Computed values

cubic Mn6AlGaN2 in Fm-3m by rVV10+SOC → net spin moment 0.7 μB per atom
rhombohedral NbS2 in R-3m, -0.5% biaxial strain in the (0001) plane by rVV10 → near-Fermi-level density of states (DOS, window half-width ≈ 0.2 eV) 0.641 states/eV per atom, mean Fermi velocity ⟨v_F⟩ 4.120 10⁵ m/s, energy difference ΔE with respect to the unstrained lattice 0.510 meV/atom, average of the two in-plane principal stresses (tension taken as positive) -0.842 GPa
MgPb5 in P-62m by PBEsol+SOC → near-Fermi-level density of states (DOS, window half-width ≈ 0.2 eV) 0.533 states/eV per atom
CsNa2BN2 in I4/mmm by PET-MAD-S 1.6 (machine-learned potential) → mean atomic volume 16 Å^3/atom
tetragonal HfIr2Cu in P4/mmm by DFT (LDA) → mean atomic volume 14 Å^3/atom
tetragonal Ba2Sr2In3GaAl4 in I4mm by DFT-r2SCAN → mean atomic volume 29 Å^3/atom
monoclinic Ag4Al in C2/m, on the lattice of Ag4In by DFT-PBEsol → near-Fermi-level density of states (DOS, window half-width ≈ 0.2 eV) 0.293 states/eV per atom, isotropically averaged Drude plasma energy 7.956 eV, ρ_0λ averaged over transport directions 9.637 10⁻¹⁶ Ω m²
rhombohedral SiZrCN in R3m by DFT-HSE06 → ΔE_f -0.4 eV atom⁻¹
Ba2CdCu in R3m by HISS → near-Fermi-level density of states (DOS, window half-width ≈ 0.2 eV) 0.767 states/eV per atom, mean Fermi velocity ⟨v_F⟩ 4.236 10⁵ m/s
blue gold (AuIn2) by MS1 → near-Fermi-level density of states (DOS, window half-width ≈ 0.2 eV) 0.326 states/eV per atom, mean Fermi velocity ⟨v_F⟩ 11.97 10⁵ m/s
tetragonal Zr3Pt4P4 in I-42m by DFT-PBEsol → ΔE_f -0.8 eV atom⁻¹
orthorhombic Ti2Rh4SiGe in Cmmm by OFR2 → near-Fermi-level density of states (DOS, window half-width ≈ 0.4 eV) 0.479 states/eV per atom
Zn2Ge2P2SbAs in P1, +0.8% biaxial strain in the (001) plane by DFT-HSE06 → wavenumber of the lowest-lying optical phonon at the Brillouin zone centre (negative if imaginary) 76.34 1/cm
rhombohedral Cd3Zn2Te5 in R3m by r2SCAN+rVV10 → mean atomic volume 32 Å^3/atom
HfRhPdZn in I-4m2 by SCAN → mean atomic volume 15 Å^3/atom
Mn2AlGe in I4mm by DFT-r2SCAN → lattice parameter a 2.743 Å, lattice parameter c 14.15 Å, theoretical density 6.535 g/cm^3, average nearest-neighbor distance ⟨d_NN⟩ 2.428 Å
rhombohedral YCoH6 in R-3m by vdW-DF2 → harmonic mean of the directional hole effective masses 0.445 mₑ, G_H 44.92 GPa, Young's modulus E in the Hill approximation 112.6 GPa, elastic tensor component C11 158.6 GPa, elastic tensor component C12 45.96 GPa
orthorhombic Y2InSbO7 in Ama2 by DFT (LDA) (remark: doubtful: it includes the strain energy of another functional's geometry) → ΔE_f -2.9 eV atom⁻¹
tetragonal Zr5MoSi4 in P4/m by DFT (LDA) → mean atomic volume 17 Å^3/atom
O in P42/mnm, at 1.5 GPa by HSE06+D3 → calculated band gap 3.5 eV
PdPt2Cu in P4/mmm by DFT-r2SCAN → theoretical density 16.25 g/cm^3, average nearest-neighbor distance ⟨d_NN⟩ 2.725 Å, average distance from Pd to its 12 nearest neighbors 2.725 Å, average distance from Pt to its 12 nearest neighbors 2.725 Å
orthorhombic Ba4SeTe3 in Cmmm by DFT-PBEsol → v_t (polycrystal) 1.899 km s⁻¹, Debye temperature from elastic constants 183.7 K
monoclinic SnPbGe3Si3 in Pm, +2% biaxial strain in the (001) plane by DFT-PBEsol → wavenumber of the lowest-lying optical phonon at the Brillouin zone centre (negative if imaginary) 39.01 1/cm
cubic V6RuCo in Pm-3 by DFT-r2SCAN → ΔE_f -0.2 eV atom⁻¹
cubic Sc2SnSe4 in Fd-3m, on the lattice of Sc2GeSe4 by DSH → calculated band gap 1.0 eV
tetragonal Ta4Nb4NiPd3 in I4mm by HISS → calculated band gap 0.0 eV
orthorhombic Fr2Cu2TiTe4 in C222 by mBEEF → mean atomic volume 34 Å^3/atom
trigonal ZnHgS2 in P3m1 by SevenNet-l3i5+D3(BJ) (machine-learned potential) → mean atomic volume 23 Å^3/atom
tetragonal LaZnIn2 in P4/mmm by DFT-HSE06 → near-Fermi-level density of states (DOS, window half-width ≈ 0.2 eV) 0.304 states/eV per atom, mean Fermi velocity ⟨v_F⟩ 8.414 10⁵ m/s
tetragonal Sc10CuAu in I4/mmm by DFT-HSE06 → calculated band gap 0.0 eV
Pd4Zn2AgSn in P4/mmm by PET-OMAD-S (machine-learned potential) (remark: without LO-TO splitting) → ω_max(Γ) 205 1/cm
orthorhombic SnGe5C2 in Cmm2 by DFT-HSE06 → ΔE_f 0.6 eV atom⁻¹